According to r2SCAN, Sr3Li (space group Fm-3m) (remark: doubtful: it includes the strain energy of another functional's geometry) has an energy of mixing from Sr and Li in the Im-3m structure of 87.32 meV/atom. At the PET-OMAD-S (machine-learned potential) level, SrLi3 (space group Fm-3m, No. 225) (remark: doubtful: the cell and its end members may not have kept one structure) shows an energy of mixing from Sr and Li in the Im-3m structure of 66.78 meV/atom.